First-principles data

Compound, System, Method, Remark, Magnetisation integrated within the Br's atomic spheres at t = 113.8 fs [Bohr magnetons], Magnetisation integrated within the Br's atomic spheres at t = 134.8 fs [Bohr magnetons]
reconstructed OH-terminated amorphous Al2O3 surface after OH-to-Br exchange at 0.9 nm⁻², "recoil ejection of Br from the surface, Br atom 0.55 Å below the topmost atom, with 1 Br-Al bond to the surface, 6.992 eV recoil along the outward surface normal, 1.11 nm² cell, 0 K, single trajectory", r2SCAN molecular dynamics, the fragment may still share charge with the slab where its flight was stopped; a learned potential made the glass, 0.00, 0.00